First-principles data

r2SCAN ΔSCF on r2SCAN+rVV10 geometries gives a surface Al atom (bonded to 3 O, and to N of the adsorbate; 0.4 Å above the adsorbate-free surface's top heavy atom) beside intact adsorbed SiH3(NiPr2) on clean α-Al2O3(0001) (adsorbed at a surface density of 0.73 × 10¹⁴ per cm²) (remark: its lab check passed, but had no case like this; its calibration, in a metal, may not carry over; at best metastable, as a reacted form is lower) an Al 2p3/2 core ionization energy (relative to the vacuum level of the surface with no adsorbate, calibrated using one experimental peak) of 78.25 eV.